Simulation summary

crystal  symmetry  theory  result
barium zinc fluoride  Cmc21, no. 36  r2SCAN+rVV10  formation energy -3.45 eV atom⁻¹
HfO2: monoclinic HfO2 with 1 Al and 1 N added, and 1 Hf and 2 O removed, in charge state −2, structure a57ea3  -  Ours   (PBEsol)  ΔE vs. initial structure -0.31 eV